First-principles data

compound & space group & system & method & remark & result \\
\hline
S$_{0.76}$Sb$_{0.24}$ glass & - & - & DFT-HSE06 & a learned potential made the glass; the network and its density may be an artifact of the potential & theoretical electronic gap not counting tail states 2.502 eV \\
Ba$_6$ZnN$_2$ & C2/m & - & r2SCAN+rVV10 & - & modulus of the nitrogen nuclear quadrupole coupling e²Qq/h 0.624 MHz; highest NQR transition frequency for N 0.586 MHz \\
SrZr$_4$(AsO$_4$)$_6$ & R$\bar{3}$ & Nb-for-Zr substitution (Nb$_\text{Zr}$), Wyckoff position 6c at (0, 0, 0.36) & r2SCAN with HSE06 band edges & - & E(+/−) - E$_{VBM}$ 4.00 eV; E$_{CBM}$ - E(+/−) 2.41 eV; E(−/3−) - E$_{VBM}$ 4.80 eV; E$_{CBM}$ - E(−/3−) 1.60 eV \\
ZrCrAl$_6$ & P4/mmm & - & DFT-r2SCAN & - & Weiss temperature 854 K \\
TiRhAu & Cmcm & - & DFT-r2SCAN & - & principal component of the electric field gradient at the gold site 12.3 ×10²¹ V/m²; Au quadrupolar asymmetry parameter η$_Q$ 0.83; modulus of the gold nuclear quadrupole coupling e²Qq/h 163 MHz; highest NQR transition frequency for Au 90.4 MHz \\
Sr$_2$AuBi$_2$ & C2/m & - & r2SCAN+rVV10 & - & principal component of the electric field gradient at the gold site 25.2 ×10²¹ V/m²; Au quadrupolar asymmetry parameter η$_Q$ 0.28; modulus of the gold nuclear quadrupole coupling e²Qq/h 333 MHz; highest NQR transition frequency for Au 169 MHz \\
CaFeCl6 & C2/c & - & DFT-HSE06 & - & maximum absolute local magnetic moment on Fe (atomic-sphere integration) 4.05 μB; maximum absolute local magnetic moment on Cl (atomic-sphere integration) 0.45 μB \\
CrIrTe4 & C2/m & 193Ir Mössbauer spectrum & r2SCAN+rVV10 & - & quadrupolar splitting for Ir -0.75 mm/s; principal component of the electric field gradient at the iridium site -4.82 ×10²¹ V/m²; Ir quadrupolar asymmetry parameter η$_Q$ 0.15 \\
Cu$_3$TeS$_3$Cl & R3m & - & DFT-r2SCAN & - & root-mean-square displacement of chlorine along the c axis at 298 K 0.116 Å; rms displacement of Cl perpendicular to c at 298 K 0.123 Å \\
Y3MgFe & C2/m & - & DFT-r2SCAN & - & Bader partial charge averaged over Y sites 0.89 e; Bader partial charge averaged over Mg sites -0.96 e; Bader partial charge averaged over Fe sites -1.71 e \\
Zr$_2$MnAg & P4/mmm & - & r2SCAN+SOC & - & magnetocrystalline anisotropy constant 0.11 MJ/m³; anisotropy energy E$_{ani}$ 0.054 meV per magnetic atom; μ₀H_K 0.93 T; κ (magnetic hardness) 1.24; theoretical maximum energy product 18 kJ/m³ \\
film of orthorhombic LiB$_3$O$_5$(100) on cubic C(110) & - & - & r2SCAN+rVV10 with HSE06 band edges & - & valence band offset (film relative to the substrate) -2.21 eV; conduction band offset (film relative to the substrate) 0.90 eV \\
La$_2$Ni$_3$IrAs$_4$ & P$\bar{4}$m2 & 193Ir Mössbauer spectroscopy & DFT-r2SCAN & - & quadrupolar splitting for Ir -2.02 mm/s; principal component of the electric field gradient at the iridium site -13.1 ×10²¹ V/m²; Ir quadrupolar asymmetry parameter η$_Q$ 0.00 \\
LiSbF6 & R-3 & W on Sb's site, in the growth that favours it most & r2SCAN with HSE06 band edges & further charges may be stable & defect formation energy of the +1 charge state for E$_F$ at the valence band edge -5.00 eV; defect formation energy of the 0 charge state for E$_F$ at the valence band edge 0.42 eV \\
MnAl$_3$ & Pnma & - & DFT-r2SCAN & - & Fermi-level density of states 0.36 per eV per atom \\
Ti6AuZn & Pm-3 & 197Au Mössbauer spectrum & DFT-r2SCAN & - & quadrupolar splitting for Au -0.09 mm/s; principal component of the electric field gradient at the gold site -0.85 ×10²¹ V/m²; Au quadrupolar asymmetry parameter η$_Q$ 0.11 \\